First-principles data

- Zr8N2O [C2/m]: DFT (r2SCAN) electronic density of states near the Fermi level (within about 0.4 eV) 0.564 states/eV per atom
- monoclinic Sr₃Zn₁₁ [C2/m]: HSE03 electronic density of states near the Fermi level (within about 0.4 eV) 0.358 states/eV per atom
- rhombohedral Pb₂CdSnTe₄ [R3m], (11-20)-oriented surface, 8.9 Å slab: DFT (PBEsol) γ_surf 0.3 J/m^2
- monoclinic Pb₆Sn₆S₈TeSe₃ [Cm]: PET-OMAD-S (machine-learned potential) average volume per atom 26 Å^3/atom
- orthorhombic ruthenium diboride, vanadium replacing ruthenium, site fraction 1/8: DFT (r2SCAN) electronic density of states near the Fermi level (within about 0.4 eV) 0.190 states/eV per atom
- trigonal niobium hemicarbide (Nb₂C) [P-3m1], (11-20)-oriented surface, 7.8 Å slab: DFT (PBEsol) electronic density of states near the Fermi level (within about 0.2 eV) 0.619 states/eV per atom
- monoclinic Ag₈SbAs₂ [C2/m]: DFT (PBEsol) average volume per atom 19 Å^3/atom
- cubic TiNbVSn [F-43m], (110)-oriented surface, 9.1 Å slab: DFT (r2SCAN) (remark: doubtful) computed bandgap 0.0 eV
- orthorhombic SrCaZnS₃ [Cmcm]: DFT (r2SCAN) average volume per atom 23 Å^3/atom
- TiIrAu, (100) film, about 13 Å thick (on the ordered crystal's own axes): vdW-DF3-opt1 work function Φ 5.0 eV
- trigonal Pb₃SSeTe [P3m1], bismuth replacing selenium (Bi_Se) (site 2 of 2), site fraction 1/6: vdW-DF (remark: doubtful) total spin moment ms of the cell 0.001 Bohr magnetons, maximum local spin moment 0.000 Bohr magnetons
- orthorhombic SrScCuTe₃ [Cmcm], (110)-oriented surface, 12.1 Å slab: r2SCAN+rVV10 ionization energy 4.6 eV